| crystal | case | functional | remark | reaction energy per added molecule from 4 to 4.7 per nm² [eV] | reaction energy per added molecule from 4.7 to 5.4 per nm² [eV] | reaction energy per added molecule from 5.4 to 6.1 per nm² [eV] |
|---|---|---|---|---|---|---|
| bare Cu(111) | inhibitor layer of 1,2,4-triazole (bound by triazole → C2H2N3* + ½ H2), 1.48 nm² cell | r2SCAN+rVV10 | this method missed its lab check on layers' densities and losses | -0.94 | -0.59 | -0.04 |